Within r²SCAN, Ga₇S₁₀ (space group R32) is found to have a highest thickness-shear piezoelectric coupling K² of 0.4 %, a largest thin-film piezoelectric coefficient e31,f of 0.11 C/m² and a maximum thin-film energy harvesting figure of merit of 0.16 GPa.